Computed values

Compound & Space group & Theory & Remark & Result \\
\hline
Mg3Zn3B2N6 & I4mm & MACE-MPA-0 (machine-learned potential) & - & Γ-point frequency of the computational cell's topmost phonon branch 1733 cm-1; mixing enthalpy with respect to P4/mmm Mg$_3$BN$_3$ and P4/mmm Zn$_3$BN$_3$ -6.805 meV atom⁻¹ \\
TiPtS$_4$ & I4$_1$md, No. 109 & SevenNet-0 (machine-learned potential) & - & Γ-point frequency of the computational cell's topmost phonon branch 421.8 cm-1 \\
Ba$_2$SnPbOs$_2$O$_{12}$ & C2, No. 5 & SevenNet-0 (machine-learned potential) & - & Γ-point frequency of the computational cell's topmost phonon branch 714.0 cm-1; mixing enthalpy with respect to P312 BaPbOsO$_6$ and P312 BaSnOsO$_6$ -1.638 meV atom⁻¹ \\
Sn$_2$TeSe & P4/mmm, No. 123 & PBEsol & doubtful: differences from other cells or methods may come from unequal k-meshes, smearings or other settings & Γ-point frequency of the computational cell's topmost phonon branch 110.1 cm-1 \\